Q: What does BEEF-vdW give for Ba2SBr2 (space group No. 166)?
A: The lowest q = 0 optical phonon frequency ν_opt (minus sign if imaginary) is 42.85 cm⁻¹.

Q: What does PET-OMat-S (machine-learned potential) give for Ca2MgPd4Ga3 (space group No. 115)?
A: The lowest q = 0 optical phonon frequency ν_opt (minus sign if imaginary) is 48.00 cm⁻¹.

Task: estimate the DFT (PBEsol) result for PdPbS (space group No. 29).
Answer: lowest q = 0 optical phonon frequency ν_opt (minus sign if imaginary) 55.73 cm⁻¹

Q: What does EAM (force field) give for Cu5Ni3 (space group No. 65)?
A: The lowest q = 0 optical phonon frequency ν_opt (minus sign if imaginary) is 118.0 cm⁻¹.

Task: estimate the DFT (PBEsol) result for FePt3Cd2 (space group No. 123).
Answer: lowest q = 0 optical phonon frequency ν_opt (minus sign if imaginary) 52.81 cm⁻¹

Q: What does hybrid DFT (HSE06) give for Hf2SnO (space group No. 9)?
A: The lowest q = 0 optical phonon frequency ν_opt (minus sign if imaginary) is 70.17 cm⁻¹.

Task: estimate the hybrid DFT (HSE06) result for SrPbO3 (space group No. 221).
Answer: lowest q = 0 optical phonon frequency ν_opt (minus sign if imaginary) -92.24 cm⁻¹

Q: What does WC give for Ba2CdH6 (space group No. 139)?
A: The lowest q = 0 optical phonon frequency ν_opt (minus sign if imaginary) is 71.87 cm⁻¹.

Q: What does PET-MAD-S 1.6 (machine-learned potential) give for SrLiSeF (space group No. 129)?
A: The lowest q = 0 optical phonon frequency ν_opt (minus sign if imaginary) is 82.95 cm⁻¹.

Q: What does PET-OMat-S (machine-learned potential) give for FeRh2Ga3 (space group No. 123)?
A: The lowest q = 0 optical phonon frequency ν_opt (minus sign if imaginary) is 85.86 cm⁻¹.

Task: estimate the PET-OMat-S+D3(BJ) (machine-learned potential) result for Sr2CaBr6 (space group No. 12).
Answer: lowest q = 0 optical phonon frequency ν_opt (minus sign if imaginary) 32.35 cm⁻¹

Task: estimate the DFT (PBEsol) result for CaZn2O3 (space group No. 156).
Answer: lowest q = 0 optical phonon frequency ν_opt (minus sign if imaginary) 53.69 cm⁻¹

Task: estimate the PET-OMat-S (machine-learned potential) result for Hf2ZrPd4Ge2Si2 (space group Immm).
Answer: lowest q = 0 optical phonon frequency ν_opt (minus sign if imaginary) 73.24 cm⁻¹

Task: estimate the hybrid DFT (HSE06) result for NiMoH6 (space group No. 166).
Answer: lowest q = 0 optical phonon frequency ν_opt (minus sign if imaginary) -405.2 cm⁻¹

Task: estimate the WC result for Ag6CdIn (space group P4/mmm).
Answer: lowest q = 0 optical phonon frequency ν_opt (minus sign if imaginary) 78.05 cm⁻¹

Task: estimate the PET-OMat-S (machine-learned potential) result for BaSrSi4 (space group No. 191).
Answer: lowest q = 0 optical phonon frequency ν_opt (minus sign if imaginary) -84.43 cm⁻¹

Q: What does PET-OMAD-S (machine-learned potential) give for MgYAu2 (space group No. 38)?
A: The lowest q = 0 optical phonon frequency ν_opt (minus sign if imaginary) is 62.07 cm⁻¹.

Q: What does DFT (PBEsol) give for Fe2Ir5Si (space group No. 55) (remark: not the ground state)?
A: The lowest q = 0 optical phonon frequency ν_opt (minus sign if imaginary) is 54.12 cm⁻¹.

Task: estimate the DFT (PBEsol) result for HfZr3Co4Fe4In4 (space group P-43m).
Answer: lowest q = 0 optical phonon frequency ν_opt (minus sign if imaginary) 116.8 cm⁻¹

Q: What does PET-OMAD-S+D3(BJ) (machine-learned potential) give for C20H8S2 (space group No. 14) (at 1.5 GPa)?
A: The lowest q = 0 optical phonon frequency ν_opt (minus sign if imaginary) is 49.72 cm⁻¹.

Q: What does PET-MAD-S 1.6 (machine-learned potential) give for AuBGeS4 (space group No. 82)?
A: The lowest q = 0 optical phonon frequency ν_opt (minus sign if imaginary) is 32.77 cm⁻¹.

Task: estimate the vdW-DF-C09 result for Na2CaGe (space group Fm-3m).
Answer: lowest q = 0 optical phonon frequency ν_opt (minus sign if imaginary) 97.27 cm⁻¹

Q: What does PET-OMat-S (machine-learned potential) give for SrPtGa (space group No. 198)?
A: The lowest q = 0 optical phonon frequency ν_opt (minus sign if imaginary) is 35.86 cm⁻¹.

Q: What does SevenNet-0 (machine-learned potential) give for Zr3Ir2Cu (space group P4/mmm)?
A: The lowest q = 0 optical phonon frequency ν_opt (minus sign if imaginary) is 36.29 cm⁻¹.

Q: What does PET-OMat-S (machine-learned potential) give for TiRh6Al5 (space group No. 65)?
A: The lowest q = 0 optical phonon frequency ν_opt (minus sign if imaginary) is 125.7 cm⁻¹.

Q: What does DFT (r2SCAN) give for NpN (space group No. 194) (remark: doubtful)?
A: The lowest q = 0 optical phonon frequency ν_opt (minus sign if imaginary) is 23.38 cm⁻¹.

Q: What does PET-OMat-S (machine-learned potential) give for LiBa2CuSb2 (space group No. 187)?
A: The lowest q = 0 optical phonon frequency ν_opt (minus sign if imaginary) is 63.17 cm⁻¹.

Q: What does MACE-MPA-0 (machine-learned potential) give for CaGe3Te4 (space group No. 6)?
A: The lowest q = 0 optical phonon frequency ν_opt (minus sign if imaginary) is 27.44 cm⁻¹.

Task: estimate the DFT (PBEsol) result for Rb2PtC6N6 (space group No. 162).
Answer: lowest q = 0 optical phonon frequency ν_opt (minus sign if imaginary) 26.83 cm⁻¹, direction-averaged optical dielectric constant 2.239, long-wavelength refractive index n_∞ averaged over polarisation directions 1.496 and n_e − n_o 0.017
In the lab, Rb2PtC6N6 (phase not stated) shows a refractive index of 1.478 (single crystal, least principal value).

Task: estimate the DFT (PBEsol) result for UNi5 (space group F-43m) (+3% biaxial strain in the (001) plane).
Answer: lowest q = 0 optical phonon frequency ν_opt (minus sign if imaginary) 79.68 cm⁻¹

Task: estimate the DFT (r2SCAN) result for UBi2O6 (space group No. 164) (+1% (0001) biaxial strain).
Answer: lowest q = 0 optical phonon frequency ν_opt (minus sign if imaginary) 61.87 cm⁻¹, direction-averaged optical dielectric constant 7.024, long-wavelength refractive index n_∞ averaged over polarisation directions 2.650 and n_e − n_o -0.053

Q: What does PET-OMat-S (machine-learned potential) give for SrCaCd2O4 (space group No. 139)?
A: The lowest q = 0 optical phonon frequency ν_opt (minus sign if imaginary) is -224.4 cm⁻¹.